First-principles data

At the isotropic Eliashberg theory in r2SCAN level, Nb<sub>2</sub>SiC (P6<sub>3</sub>/mmc) shows a superconducting critical temperature T<sub>c</sub> from the isotropic Eliashberg equations of 0.3 K.
At the isotropic Eliashberg theory in PBEsol level, ScTi<sub>2</sub>Al<sub>5</sub> (P4/mmm) shows a superconducting critical temperature T<sub>c</sub> from the isotropic Eliashberg equations of 0.0 K.
At the isotropic Eliashberg theory in r2SCAN level, Rh<sub>2</sub>Cu (P-3m1) shows a superconducting critical temperature T<sub>c</sub> from the isotropic Eliashberg equations of 0.0 K.
At the Eliashberg theory (on r2SCAN's linear response, with PBEsol's spin-orbit correction) level, Ti2Ta2C3 (C2/m) (spin-orbit: if heavy) shows a superconducting critical temperature T<sub>c</sub> from the isotropic Eliashberg equations of 0.0 K, a superconducting transition temperature from anisotropic Eliashberg theory in r2SCAN, including any correction for spin-orbit coupling of 0.0 K, an electron-phonon interaction constant λ of 0.22, a r2SCAN logarithmically averaged phonon energy ħω_log, with the spin-orbit coupling correction if any of 28.9 meV, a Sommerfeld coefficient γ (r2SCAN, SOC-corrected where applicable) of 4.40 mJ/(mol K²) and a λ × mean-squared phonon energy from r2SCAN (SOC correction included, if any) of 458 meV².
According to isotropic Eliashberg theory in r2SCAN, Al<sub>5</sub>Si (P4/mmm) (spin-orbit: if heavy) has a superconducting critical temperature T<sub>c</sub> from the isotropic Eliashberg equations of 5.7 K.
At the isotropic Eliashberg theory in r2SCAN level, Ho3IrB7 (Cmcm) shows a superconducting critical temperature T<sub>c</sub> from the isotropic Eliashberg equations of 0.0 K.
At the isotropic Eliashberg theory in r2SCAN level, Sm<sub>3</sub>InN (Pm-3m) shows a superconducting critical temperature T<sub>c</sub> from the isotropic Eliashberg equations of 0.0 K.
According to isotropic Eliashberg theory in r2SCAN, CsCl-type YCd has a superconducting critical temperature T<sub>c</sub> from the isotropic Eliashberg equations of 0.0 K.
According to isotropic Eliashberg theory in r2SCAN, Nb3Mo3Al2 (R32) has a superconducting critical temperature T<sub>c</sub> from the isotropic Eliashberg equations of 11.1 K.
According to isotropic Eliashberg theory in r2SCAN, NbPd<sub>7</sub> (I4/mmm) has a superconducting critical temperature T<sub>c</sub> from the isotropic Eliashberg equations of 0.0 K.
At the isotropic Eliashberg theory in r2SCAN level, NbGa<sub>3</sub> (I4/mmm) shows a superconducting critical temperature T<sub>c</sub> from the isotropic Eliashberg equations of 0.0 K.
According to Eliashberg theory (on r2SCAN's linear response, with PBEsol's spin-orbit correction), Au<sub>2</sub>Sb<sub>3</sub> (P6<sub>3</sub>/mmc) (spin-orbit: if heavy) has a superconducting critical temperature T<sub>c</sub> from the isotropic Eliashberg equations of 3.2 K, a superconducting transition temperature from anisotropic Eliashberg theory in r2SCAN, including any correction for spin-orbit coupling of 3.4 K, an electron-phonon interaction constant λ of 0.79, a r2SCAN logarithmically averaged phonon energy ħω_log, with the spin-orbit coupling correction if any of 8.0 meV, a Sommerfeld coefficient γ (r2SCAN, SOC-corrected where applicable) of 8.20 mJ/(mol K²) and a clean-limit London penetration depth (r2SCAN, with any spin-orbit correction) of 47 nm.
At the isotropic Eliashberg theory in PBEsol level, LaNbSi<sub>3</sub> (P6<sub>3</sub>/mmc) shows a superconducting critical temperature T<sub>c</sub> from the isotropic Eliashberg equations of 2.8 K.
According to isotropic Eliashberg theory in r2SCAN, Sr<sub>4</sub>CaAl<sub>9</sub> (R-3m) has a superconducting critical temperature T<sub>c</sub> from the isotropic Eliashberg equations of 0.2 K.
At the isotropic Eliashberg theory in r2SCAN level, SmAuAs<sub>2</sub> (Pnma) shows a superconducting critical temperature T<sub>c</sub> from the isotropic Eliashberg equations of 0.0 K.
At the isotropic Eliashberg theory in r2SCAN level, ScZr<sub>2</sub>Bi (Cmcm) shows a superconducting critical temperature T<sub>c</sub> from the isotropic Eliashberg equations of 0.9 K.